DFT results

| crystal | system | theory | remark | isotropic hyperfine parameter a for ²⁷Al [MHz] | ²⁷Al anisotropic hyperfine constant b (A∥ = a + 2b) [MHz] |
|---|---|---|---|---|---|
| wurtzite AlN | Va_Al–Zn_Al, charge -1, spin 3/2, about Cs symmetry, nucleus: Al with 4 N at 1.83 to 1.90 Å, 3.86 Å from the atom with the most spin, mean of 2 alike | HSE | the isotropic part lacks core polarization | -7.74 | 0.43 |